| Formula | Space group | System | Functional | Result |
|---|---|---|---|---|
| Fe4Ir | I4/m | (121) surface | DFT-r2SCAN | work function 4.9 eV |
| Cu2SnSeS2 | Imm2 | - | DFT-PBEsol | bulk modulus 74 GPa |
| BiInS2Se | P2_1/m | - | DFT-r2SCAN | net moment 0.0 μB per atom |
| Cd2Se3Zn | Imm2 | (0 1 0)-oriented surface | r²SCAN+rVV10 | semilocal electron affinity 4.62 eV; semilocal ionisation energy 5.87 eV |
| FO3ScTe | P2_1/m | (0 0 1)-oriented surface | DFT-r2SCAN | surface energy 0.7 J/m² |
| AlAu4 | I4/m | - | DFT-r2SCAN | energy of formation -0.2 eV per atom |
| O5Rb2Se2 | P1 | (1 0 1)-oriented surface | DFT-r2SCAN | surface energy 0.3 J/m² |
| TlCaCl3 | Cmcm | - | r²SCAN+rVV10 | bulk modulus 29 GPa |
| MgN2Ti | R-3m | - | G0W0@r²SCAN | calculated excess of the least direct gap over the band gap by G0W0, before the exciton 1.18 eV |
| BaCdGeTe4 | Ama2 | (3 1 1)-oriented surface | DFT-r2SCAN | surface energy 0.3 J/m² |
| Ru3Sc2W | Cmmm | neutral W vacancy defect (VW), W-rich | DFT-r2SCAN | defect formation energy 2.4 eV |
| MoNb4Ta4 | I4/mmm | (3 0 1)-oriented surface | DFT-r2SCAN | work function 4.7 eV |
| Cu2S3SeSiZn | P1 | - | DFT-r2SCAN | energy of formation -0.6 eV per atom |
| MgS4Zn3 | P-43m | - | r²SCAN+rVV10 | volume 20 Å³ per atom |
| AlCr4Se8 | F-43m | - | DFT-r2SCAN | volume 22 Å³ per atom |
| Al5Co2 | P6_3/mmc | (10-10)-oriented surface, spin polarisation off | DFT-r2SCAN | work function 4.4 eV |
| LiCu6Al3 | P21/m | - | DFT-r2SCAN | density 6.25 g/cm³; energy above competing phases 39 meV/atom; cohesive energy 3.76 eV/atom; states at Fermi level 0.25 per eV per atom |
| Cu2N4Sr5 | P4/ncc | - | DFT-HSE06 | calculated least direct gap 0.77 eV; calculated band gap with spin-orbit coupling 0.75 eV |
| Ca2Rh3Si | R-3m | - | DFT-r2SCAN | root-mean-square Fermi velocity 5.42 10⁵ m/s; plasma frequency along a 3.82 eV; plasma frequency along b 3.82 eV; plasma frequency along c 5.22 eV |
| CSeY2 | R-3m | - | DFT-HSE06 | net moment 0.0 μB per atom |
| InO4V | I-4 | - | r²SCAN+rVV10 | net moment 0.0 μB per atom |
| CdHg4S5 | P3m1 | (11-20)-oriented surface | r²SCAN+rVV10 | semilocal electron affinity 5.27 eV; semilocal ionisation energy 5.36 eV |
| Cd2CuGaS4 | Pmn2_1 | neutral Cu vacancy defect (VCu) | DFT-r2SCAN | change of the net moment by a vacancy 0.00 μB |
| B1 NZr | - | (1 0 0)-oriented surface | the study of adsorption in HSE06+D4 (starting from r²SCAN's structures) | adsorption energy of CO by HSE06+D4 -1.118 eV |